CaZn3Al4 intermetallic [P4/mmm] | PBEsol | bulk modulus: 70 GPa
InAgSeTe [Cc] | PBEsol | bulk modulus: 49 GPa
Mg2SSe [R-3m] | PBEsol | bulk modulus: 72 GPa
RbIn2 intermetallic [Imma] | PBEsol | bulk modulus: 23 GPa
lanthanum ruthenium selenide (La2RuSe) [R-3m] | PBEsol | bulk modulus: 72 GPa
Au2AgPd3In2 intermetallic [C222] | PBEsol | bulk modulus: 151 GPa
Cu2CdIn2Se3S2 [Cm] | PET-OMAD-S (machine-learned potential) | bulk modulus: 62 GPa
MoZn5 [Cmmm] | PBEsol | bulk modulus: 132 GPa
magnesium zinc tin oxide (Mg2ZnSn3O6) [Fmm2] | MACE-MPA-0 (machine-learned potential) | bulk modulus: 77 GPa
Ca3Cd2 [Immm] | PBEsol | bulk modulus: 29 GPa
Sn3HfS3Se5 [P3m1] | HSE06+D3(BJ) | bulk modulus: 42 GPa
potassium scandium telluride (KScTe2) [P63/mmc] | HSEsol | bulk modulus: 34 GPa
NaCu2 [Fd-3m] | PET-MAD-S 1.6 (machine-learned potential) | bulk modulus: 66 GPa
rubidium indium iodide (RbInI2) [C2/c] | PBEsol | bulk modulus: 13 GPa
chalcopyrite SnMgP2 | r2SCAN | bulk modulus: 63 GPa
potassium silver thorium sulfide (K2Ag2ThS4) [C2/m] | PBEsol | bulk modulus: 38 GPa
Mg2PbSnSeTe3 [Pm] | SevenNet-l3i5 (machine-learned potential) | bulk modulus: 29 GPa
zinc-blende GaAs [F-43m] | r2SCAN | bulk modulus: 73 GPa; vs measured: bulk modulus 75 GPa (cubic)
gold aluminum sulfide (AuAlS2) [Pccm] | rev-vdW-DF2 | bulk modulus: 27 GPa
CaIrAu [Imma] | PET-OMAD-S (machine-learned potential) | bulk modulus: 136 GPa
BaSrGa2Al2 intermetallic [P4mm] | SevenNet-0 (machine-learned potential) | bulk modulus: 29 GPa
Al3B3As4Sb2 [P3m1] | SG4 | bulk modulus: 83 GPa
Al2Ga2AsSb3 [R3m] | PET-OMat-S (machine-learned potential) | bulk modulus: 49 GPa
CrPt2Ni2 [C2/m] | PBEsol (remark: not the ground state) | bulk modulus: 246 GPa